Calculated properties

first transition state in the aqueous cleavage of the Si-N bond of Si(NH2)2F-NHSiH3 (a cluster model of silicon nitride) by two HF, 3 further explicit waters, etchant at 1 mol/L, its parts already together, associative path; at this point: Si-F forms and H transfer
functional: B3LYP-D4/C-PCM
Si-N distance (bond to the leaving group): 1.694 Å
magnitude of the imaginary frequency: 40 cm-1
Si-F distance (forming bond): 2.591 Å
angle between the forming bond and the bond to the leaving group: 80 degrees

first transition state in the aqueous cleavage of the Si-N bond of SiF3-NHSiH3 (a cluster model of silicon nitride) by HF with H3PO4, 3 further explicit waters, etchant at 1 mol/L, its parts already together, associative path; at this point: Si-F forms and H transfer
functional: B3LYP-D4/C-PCM
Si-N distance (bond to the leaving group): 1.665 Å
magnitude of the imaginary frequency: 89 cm-1
Si-F distance (forming bond): 2.687 Å
angle between the forming bond and the bond to the leaving group: 78 degrees

homogeneous gas-phase protolytic reaction between SiH(CH₃)₃ and N₂H₄ producing SiH(CH₃)₂(NHNH₂) and CH₄
functional: ωB97X-D3(BJ)
Si-N distance (new bond in the first product): 1.73 Å
Si-N Mayer bond order (new bond in the first product): 1.11
Hirshfeld charge on the Si in the first product: 0.39 e
H-C distance (new bond in the second product): 1.10 Å
H-C Mayer bond order (new bond in the second product): 1.00

the second transition state in the aqueous cleavage of the Si-N bond of Si(NH2)3-NHSi(OH)3 (a cluster model of silicon nitride) by OH⁻, 3 further explicit waters, etchant at 1 mol/L, associative path; at this point: 2 H transfers
functional: B3LYP-D4/C-PCM
Si-N distance (bond to the leaving group): 1.765 Å
magnitude of the imaginary frequency: 924 cm-1

second intermediate in the aqueous cleavage of the Si-N bond of SiF3-NHSiH3 (a cluster model of silicon nitride) by HF with HCl, 3 further explicit waters, etchant at 1 mol/L, its parts already together, associative path; at this point: adduct
functional: B3LYP-D4/C-PCM
Si-N distance (bond to the leaving group): 1.926 Å

intermediate in the aqueous cleavage of the Si-N bond of Si(OH)2-NH in the ring Si(OH)2NH(SiH2NH)3 (a cluster model of silicon nitride) by H3PO4, 3 further explicit waters, etchant at 1 mol/L, associative path; at this point: adduct
functional: B3LYP-D4/C-PCM
Si-N distance (bond to the leaving group): 2.001 Å

the third intermediate in the aqueous cleavage of the Si-N bond of Si(NH2)2F-NH2 (a cluster model of silicon nitride) by water (helped by H3PO4), 3 further explicit waters, etchant at 1 mol/L, associative path; at this point: adduct
functional: B3LYP-D4/C-PCM
Si-N distance (bond to the leaving group): 1.955 Å
Si-O distance (new bond): 1.639 Å
angle between the new bond and the bond to the leaving group: 88 degrees

the second transition state in the aqueous cleavage of the Si-N bond of Si(NH2)3-NHSi(CH3)3 (a cluster model of SiCN) by HF, 3 further explicit waters, etchant at 1 mol/L, associative path; at this point: H transfer
functional: B3LYP-D4/C-PCM
Si-N distance (bond to the leaving group): 1.825 Å
magnitude of the imaginary frequency: 715 cm-1

second TS on the Si-N cleavage pathway for the reaction between HF₂⁻ and the silicon nitride model cluster Si(OH)₃-NHSiF₃ (solvent: water), 3 further explicit waters, etchant at 1 mol/L, associative path; at this point: 2 H transfers
functional: B3LYP-D4/C-PCM
Si-N distance (bond to the leaving group): 1.745 Å
magnitude of the imaginary frequency: 324 cm-1

gas-phase reaction Si(CH3)3(N(CH3)2) + cyclo[NHSiH2NHSiH2] → Si(CH3)3(NHSiH2NHSiH2N(CH3)2), second reactant: a molecular model of a silazane ring of two Si; surface modeled: silicon nitride
functional: ωB97X-D3(BJ)
Si-N distance (broken bond, in the product): 4.13 Å
Si-N Mayer bond order (broken bond, in the product): 0.00
Si-N distance (shorter new bond in the product): 1.72 Å
Si-N Mayer bond order (shorter new bond in the product): 1.09
Si-N distance (longer new bond in the product): 1.74 Å
Si-N Mayer bond order (longer new bond in the product): 1.04

second transition state in the aqueous cleavage of the Si-N bond of SiF3-NH2 (a cluster model of silicon nitride) by F⁻, 3 further explicit waters, etchant at 1 mol/L, associative path; at this point: Si-O forms
functional: B3LYP-D4/C-PCM
Si-N distance (bond to the leaving group): 1.770 Å
magnitude of the imaginary frequency: 81 cm-1
Si-O distance (forming bond): 2.678 Å
angle between the forming bond and the bond to the leaving group: 84 degrees

second intermediate in the aqueous cleavage of the Si-N bond of SiF3-NHSiH3 (a cluster model of silicon nitride) by water (helped by acetic acid), 3 further explicit waters, etchant at 1 mol/L, associative path; at this point: adduct
functional: B3LYP-D4/C-PCM
Si-N distance (bond to the leaving group): 1.716 Å
Si-O distance (new bond): 1.678 Å
angle between the new bond and the bond to the leaving group: 124 degrees

second transition state in the aqueous cleavage of the Si-N bond of Si(OH)2-NH in the ring Si(OH)2NH(SiH2NH)3 (a cluster model of silicon nitride) by water (helped by H3PO4), 3 further explicit waters, etchant at 1 mol/L, associative path; at this point: H transfer
functional: B3LYP-D4/C-PCM
Si-N distance (bond to the leaving group): 2.020 Å
magnitude of the imaginary frequency: 472 cm-1

the fifth intermediate in the aqueous cleavage of the Si-N bond of SiF3-NHSiH3 (a cluster model of silicon nitride) by water (helped by H3PO4), 3 further explicit waters, etchant at 1 mol/L, associative path; at this point: adduct
functional: B3LYP-D4/C-PCM
Si-N distance (bond to the leaving group): 1.954 Å
Si-O distance (new bond): 1.646 Å
angle between the new bond and the bond to the leaving group: 89 degrees

first transition state in the aqueous cleavage of the Si-N bond of Si(NH2)2F-NHSiH3 (a cluster model of silicon nitride) by H2O2 (keeping its O-O bond), 3 further explicit waters, etchant at 1 mol/L, associative path; at this point: Si-O forms
functional: B3LYP-D4/C-PCM
Si-N distance (bond to the leaving group): 1.713 Å
magnitude of the imaginary frequency: 73 cm-1
Si-O distance (forming bond): 2.449 Å
angle between the forming bond and the bond to the leaving group: 82 degrees

first intermediate in the aqueous cleavage of the Si-N bond of Si(OH)2-NH in the ring Si(OH)2NH(SiH2NH)3 (a cluster model of silicon nitride) by OH⁻, 3 further explicit waters, etchant at 1 mol/L, associative path; at this point: adduct
functional: B3LYP-D4/C-PCM
Si-N distance (bond to the leaving group): 1.745 Å

the first transition state in the aqueous cleavage of the Si-N bond of Si(NH2)2(OH)-NHSiH3 (a cluster model of silicon nitride) by HF, 3 further explicit waters, etchant at 1 mol/L, associative path; at this point: Si-O forms
functional: B3LYP-D4/C-PCM
Si-N distance (bond to the leaving group): 1.715 Å
magnitude of the imaginary frequency: 136 cm-1
Si-O distance (forming bond): 2.358 Å
angle between the forming bond and the bond to the leaving group: 83 degrees

first intermediate in the aqueous cleavage of the Si-N bond of Si(OH)3-NHSiH3 (a cluster model of silicon nitride) by H2O2 (keeping its O-O bond), 3 further explicit waters, etchant at 1 mol/L, associative path; at this point: adduct
functional: B3LYP-D4/C-PCM
Si-N distance (bond to the leaving group): 1.782 Å

the second intermediate in the aqueous cleavage of the Si-N bond of Si(NH2)F2-NH2 (a cluster model of silicon nitride) by F⁻, 3 further explicit waters, etchant at 1 mol/L, associative path; at this point: adduct
functional: B3LYP-D4/C-PCM
Si-N distance (bond to the leaving group): 1.759 Å
Si-O distance (new bond): 1.691 Å
angle between the new bond and the bond to the leaving group: 119 degrees

the first intermediate in the aqueous cleavage of the Si-N bond of Si(OH)3-NHSiH3 (a cluster model of silicon nitride) by water (helped by NH4⁺), 3 further explicit waters, etchant at 1 mol/L, associative path; at this point: adduct
functional: B3LYP-D4/C-PCM
Si-N distance (bond to the leaving group): 1.946 Å

first transition state in the aqueous cleavage of the Si-N bond of Si(NH2)2-NH in the ring Si(NH2)2NH(SiH2NH)2 (a cluster model of silicon nitride) by HF, 3 further explicit waters, etchant at 1 mol/L, associative path; at this point: Si-F forms
functional: B3LYP-D4/C-PCM
Si-N distance (bond to the leaving group): 1.710 Å
magnitude of the imaginary frequency: 139 cm-1
Si-F distance (forming bond): 2.401 Å
angle between the forming bond and the bond to the leaving group: 79 degrees

fourth intermediate in the aqueous cleavage of the Si-N bond of Si(NHSiH3)2F-NHSiH3 (a cluster model of silicon nitride) by HF with H3O⁺, 3 further explicit waters, etchant at 1 mol/L, its parts already together, associative path; at this point: adduct
functional: B3LYP-D4/C-PCM
Si-N distance (bond to the leaving group): 1.771 Å
Si-O distance (new bond): 1.870 Å
angle between the new bond and the bond to the leaving group: 178 degrees

silicon nitride cluster model Si(NH₂)F₂-NHSiH₃ in the second intermediate state of its H₃PO₄-facilitated Si–N hydrolysis in water, 3 further explicit waters, etchant at 1 mol/L, associative path; at this point: adduct
functional: B3LYP-D4/C-PCM
Si-N distance (bond to the leaving group): 1.796 Å

first intermediate in the aqueous cleavage of the Si-N bond of Si(OSiH3)(NH2)2-NHSiH3 (a cluster model of silicon oxynitride) by OH⁻, 3 further explicit waters, etchant at 1 mol/L, associative path; at this point: adduct
functional: B3LYP-D4/C-PCM
Si-N distance (bond to the leaving group): 1.754 Å

third transition state in the aqueous cleavage of the Si-N bond of SiF3-NHSiH3 (a cluster model of silicon nitride) by water (helped by acetic acid), 3 further explicit waters, etchant at 1 mol/L, associative path; at this point: 2 H transfers
functional: B3LYP-D4/C-PCM
Si-N distance (bond to the leaving group): 1.797 Å
magnitude of the imaginary frequency: 1016 cm-1

the reactant complex of the gas-phase reaction Si(CH3)2(N(CH3)2)2 + B(OH)(OSiH3)2 → Si(CH3)2(N(CH3)2)(OB(OSiH3)2) + HN(CH3)2, singlet; second reactant: a molecular model of boron's hydroxyl; surface modeled: silica
functional: ωB97X-D3(BJ)
Si-N distance (bond that the reaction breaks): 1.77 Å
Si-N Mayer bond order (bond that the reaction breaks): 0.91
H-O distance (bond that the reaction breaks): 1.00 Å
H-O Mayer bond order (bond that the reaction breaks): 0.84
Si-O distance (bond that the reaction forms): 3.84 Å
Si-O Mayer bond order (bond that the reaction forms): 0.00

second transition state in the aqueous cleavage of the Si-N bond of Si(NH2)2(OH)-N(SiH3)2 (a cluster model of silicon nitride) by water, 3 further explicit waters, in pure water, associative path; at this point: Si-N breaks and 2 H transfers
functional: B3LYP-D4/C-PCM
Si-N distance (bond to the leaving group): 2.017 Å
magnitude of the imaginary frequency: 547 cm-1

second intermediate in the aqueous cleavage of the Si-N bond of Si(NH2)3-NHCH3 (a cluster model of SiCN) by HF with H3O⁺, 3 further explicit waters, etchant at 1 mol/L, its parts already together, associative path; at this point: adduct
functional: B3LYP-D4/C-PCM
Si-N distance (bond to the leaving group): 1.960 Å
Si-O distance (new bond): 1.687 Å
angle between the new bond and the bond to the leaving group: 88 degrees

transition state of the gas-phase reaction Si(CH3)3(N(CH3)2) + SiH(OSiH3)3 → SiH(CH3)3 + Si(OSiH3)3(N(CH3)2), singlet path; second reactant: a molecular model of a hydride; surface modeled: silica
functional: ωB97X-D3(BJ)
Si-N distance (breaking bond): 2.06 Å
Si-N Mayer bond order (breaking bond): 0.56
Si-H distance (breaking bond): 1.77 Å
Si-H Mayer bond order (breaking bond): 0.34
Si-H distance (forming bond): 1.66 Å
Si-H Mayer bond order (forming bond): 0.55

first intermediate in the aqueous cleavage of the Si-N bond of SiH2(NH2)-NHSiH3 (a cluster model of hydrogen-rich nitride or polysilazane) by F⁻, 3 further explicit waters, etchant at 1 mol/L, associative path; at this point: adduct
functional: B3LYP-D4/C-PCM
Si-N distance (bond to the leaving group): 1.774 Å
Si-F distance (new bond): 1.816 Å
angle between the new bond and the bond to the leaving group: 88 degrees

the fourth transition state in the aqueous cleavage of the Si-N bond of Si(NH2)F2-NHSiH3 (a cluster model of silicon nitride) by F⁻, 3 further explicit waters, etchant at 1 mol/L, associative path; at this point: Si-F forms
functional: B3LYP-D4/C-PCM
Si-N distance (bond to the leaving group): 1.747 Å
magnitude of the imaginary frequency: 151 cm-1
Si-F distance (forming bond): 2.426 Å
angle between the forming bond and the bond to the leaving group: 170 degrees

the second transition state in the aqueous cleavage of the Si-N bond of Si(OH)3-NH2 (a cluster model of silicon nitride) by water (helped by H2SO4), 3 further explicit waters, etchant at 1 mol/L, its parts already together, associative path; at this point: H transfer
functional: B3LYP-D4/C-PCM
Si-N distance (bond to the leaving group): 1.957 Å
magnitude of the imaginary frequency: 521 cm-1